DFT results

AlN (P63mc), cleavage along a (10-10) plane doped with Fe at Al sites, wurtzite structure, 1.62 Fe per nm² or 1 per 4 primitive cells of the plane, neutral cell, cut between atomic planes 1.79 Å apart, with Al and N outermost on both sides, with Fe on the relaxed surface after cleaving by r2SCAN (remark: may depend on the slab's thickness; may be a surface state) => depth of the highest filled level below the vacuum level (of the face with Fe) 5.01 eV
CaO(211) (Fm-3m), 15.6 Å slab, with a stepped cut in a cell of 6.78 × 8.30 Å by r2SCAN (remark: may be a surface state) => depth of the highest filled level below the vacuum level 3.93 eV
CaF2(100) (Fm-3m), fluorite-type structure, 16.3 Å slab, relaxed in the 1×1 cell, a cut that shares one atomic plane's atoms between the two sides, with F outermost on both sides by r2SCAN (remark: may depend on the slab's thickness; may be a surface state) => depth of the highest filled level below the vacuum level 9.02 eV